Simulation summary

## silanol-terminated SiO2 (α-cristobalite, (101) face) with 4.9 single ≡Si–OH sites per nm², In atom (in C6H18ClInSbSi2; bonded to Cl and Sb, and to 2 O of the surface) of the adsorbed product of the step O-InCl2* + Sb(SiMe3)3 → O-InCl(Sb(SiMe3)2)* + SiMe3Cl (earlier: InCl3 monomer binds at O-H and loses Cl as HCl), at a coverage of 0.61/nm²
r2SCAN+rVV10 results
remark: the product may have lower forms
r(In-Cl): 2.39 Å
r(In-Sb): 2.72 Å
shortest In(adsorbate)–O(surface) bond length: 2.03 Å
d_max(In–O) to the surface: 2.33 Å
height along the surface normal, measured from the adsorbate-free slab's topmost heavy atom: 1.1 Å